- C in Fd-3m, Os on C's site, in its lowest form at each charge: HSE06 hybrid DFT (remark: a charge isn't stable at this strain) defect level (0/-1) above Ev with +2% biaxial strain in the (001) plane, in the energetically preferred orientation 4.730 eV
- zinc-blende SiGe, O_i-P_Ge associate, ordered phase of the alloy, minimum-energy defect configuration at each q: HSE06 hybrid DFT (remark: a charge isn't stable at this strain; not checked against measurements) defect level (+1/-1) above Ev with +2% biaxial strain in the (001) plane, in the energetically preferred orientation 0.821 eV
- periclase (MgO), Va_Mg-B_Mg associate, lowest formation energy configuration for each q: HSE06 hybrid DFT (remark: the supercell may bias an open shell's anisotropy; a charge isn't stable at this strain; not checked against measurements) defect level (+1/0) above Ev with +2% biaxial strain in the (001) plane, in the energetically preferred orientation 0.671 eV
- cubic BAs, H_i-Va_B associate, lowest formation energy configuration for each q: HSE06 hybrid DFT (remark: it may have changed its form; not checked against measurements) defect level (0/-1) above Ev with +2% biaxial strain in the (001) plane, in the energetically preferred orientation 0.436 eV